rubidium niobium vanadium chloride Rb2NbVCl6 (P-3m1)
functional: r²SCAN+U+rVV10
density: 3.42 g/cm^3
energy relative to competing phases: 73 meV atom⁻¹

CH4O2Se (P-1)
functional: r²SCAN+rVV10
density: 2.58 g/cm^3
energy relative to competing phases: 333 meV atom⁻¹
E_coh: 3.65 eV per atom

lithium strontium phosphide LiSrP (Pnma)
functional: DFT-r2SCAN
density: 3.21 g/cm^3
energy relative to competing phases: 6 meV atom⁻¹
E_coh: 3.40 eV per atom

zirconium vanadium iridium boride Zr2VIr5B2 (P4/mbm)
functional: DFT-PBE
density: 14.46 g/cm^3
energy relative to competing phases: 146 meV atom⁻¹
E_coh: 7.39 eV per atom
DOS at EF: 0.57 per eV per atom

lead lanthanum oxide Pb2La2O7 (Fd-3m)
functional: DFT-r2SCAN
density: 8.00 g/cm^3
energy relative to competing phases: -112 meV atom⁻¹
E_coh: 5.36 eV per atom

Mn-Rh-Be compound MnRhBe2 (Fm-3m)
functional: DFT-PBE
density: 6.94 g/cm^3
energy relative to competing phases: -3 meV atom⁻¹
E_coh: 4.67 eV per atom
DOS at EF: 0.33 per eV per atom

lithium manganese titanium oxide LiMn2Ti3O8 (R-3m)
functional: DFT-r2SCAN
density: 4.24 g/cm^3
energy relative to competing phases: 27 meV atom⁻¹
E_coh: 6.02 eV per atom
DOS at EF: 0.21 per eV per atom

rubidium potassium bromide Rb3K11Br14 (Imm2)
functional: r²SCAN+rVV10
density: 2.76 g/cm^3
E_coh: 3.12 eV per atom

CaO2H2 (Pnma)
functional: DFT-PBE
density: 2.25 g/cm^3
E_coh: 4.41 eV per atom
experiment: CaO2H2 (P-3m1): cohesive energy 2097.9 kJ/mol (298 K, enthalpy of atomisation at 298.15 K); CaO2H2 (portlandite, P-3m1): density 2.23 g/cm³ (given as specific gravity)

O3-NaTiS2 (R-3m)
functional: DFT-r2SCAN
density: 3.05 g/cm^3
energy relative to competing phases: -57 meV atom⁻¹
E_coh: 4.52 eV per atom
DOS at EF: 0.26 per eV per atom

Na3AgO2 (Ibam)
functional: DFT-r2SCAN
density: 4.00 g/cm^3
energy relative to competing phases: -32 meV atom⁻¹
E_coh: 3.13 eV per atom

Ag2BiTeI3 (Pm)
functional: r²SCAN+rVV10
density: 6.36 g/cm^3
energy relative to competing phases: 13 meV atom⁻¹
E_coh: 2.57 eV per atom

Na2TiGeO5 (P4/nmm)
functional: DFT-r2SCAN
density: 3.61 g/cm^3
energy relative to competing phases: -18 meV atom⁻¹
E_coh: 5.21 eV per atom
experiment: density 3.56 g/cm³ (single crystal, X-ray density, X-ray diffraction)

Mg2Hf5O12 (P-1)
functional: DFT-r2SCAN
density: 8.58 g/cm^3
energy relative to competing phases: 42 meV atom⁻¹
E_coh: 7.23 eV per atom

rubidium barium chromium selenide Rb2BaCrSe4 (Fmm2)
functional: DFT-r2SCAN
density: 4.19 g/cm^3
energy relative to competing phases: 108 meV atom⁻¹
E_coh: 3.45 eV per atom

potassium niobium oxide KNbO3 (P63/mmc)
functional: DFT-r2SCAN
density: 4.16 g/cm^3
energy relative to competing phases: 113 meV atom⁻¹
E_coh: 5.83 eV per atom
experiment: KNbO3 (orthorhombic, Amm2): density 4.621 g/cm³ (single crystal)

Hf-Tc-Rh compound Hf2TcRh (Fm-3m)
functional: DFT-r2SCAN
density: 13.60 g/cm^3
energy relative to competing phases: 13 meV atom⁻¹
E_coh: 6.98 eV per atom
DOS at EF: 0.31 per eV per atom

calcium beryllium fluoride CaBeF4 (I41/a)
functional: DFT-r2SCAN
density: 3.20 g/cm^3
energy relative to competing phases: 12 meV atom⁻¹
E_coh: 5.46 eV per atom

cesium cobalt iron fluoride CsCoFeF6 (C2/m)
functional: r²SCAN+U
density: 4.20 g/cm^3
energy relative to competing phases: -13 meV atom⁻¹

Ti3B4C (R-3m)
functional: DFT-PBE
density: 4.60 g/cm^3
energy relative to competing phases: 4 meV atom⁻¹
E_coh: 7.09 eV per atom
DOS at EF: 0.11 per eV per atom

Cs3RbSn4 (Cc)
functional: DFT-r2SCAN
density: 4.13 g/cm^3
energy relative to competing phases: 10 meV atom⁻¹
E_coh: 2.38 eV per atom

Na-Au-In compound Na2Au2In (P-3m1)
functional: DFT-r2SCAN
density: 7.87 g/cm^3
E_coh: 2.59 eV per atom
DOS at EF: 0.40 per eV per atom

barium palladium sulfide BaPdS3 (P63/mmc)
functional: optB86b-vdW
density: 5.00 g/cm^3
energy relative to competing phases: 86 meV atom⁻¹

hafnium palladium silicide HfPdSi (Pnma)
functional: DFT-r2SCAN
density: 10.81 g/cm^3
energy relative to competing phases: -86 meV atom⁻¹
E_coh: 6.02 eV per atom
DOS at EF: 0.06 per eV per atom

manganese silicide Mn4Si (Immm)
functional: DFT-r2SCAN
density: 6.18 g/cm^3
E_coh: 3.64 eV per atom
DOS at EF: 0.614 per eV per atom

cobalt oxide Co5O8 (R-3m)
functional: r²SCAN+U
density: 5.44 g/cm^3
energy relative to competing phases: 156 meV atom⁻¹

K2LiNbF6 (I4/mmm)
functional: DFT-r2SCAN
density: 3.50 g/cm^3
energy relative to competing phases: 57 meV atom⁻¹
E_coh: 4.58 eV per atom

cubic perovskite BaFeO3
functional: r²SCAN+U
density: 6.44 g/cm^3
energy relative to competing phases: 46 meV atom⁻¹
DOS at EF: 0.17 per eV per atom
experiment: BaFeO3 (perovskite type): density 6.303 g/cm³ (X-ray cell volume)

beta-SrAl2O4 (P6322)
functional: DFT-PBE
density: 3.39 g/cm^3
energy relative to competing phases: 46 meV atom⁻¹
E_coh: 5.99 eV per atom

half-Heusler HfIrSb (F-43m)
functional: DFT-r2SCAN
density: 13.09 g/cm^3
E_coh: 6.39 eV per atom

thallium silver mercury oxide TlAgHgO2 (C2/c), no spin
functional: r²SCAN+rVV10
density: 9.92 g/cm^3
E_coh: 2.85 eV per atom

magnesium indium telluride MgIn2Te4 (I-4)
functional: r²SCAN+rVV10
density: 5.15 g/cm^3
energy relative to competing phases: -11 meV atom⁻¹
E_coh: 3.05 eV per atom
experiment: MgIn2Te4 (β-Cu2HgI4 type, I-42m): density 5.39 g/cm³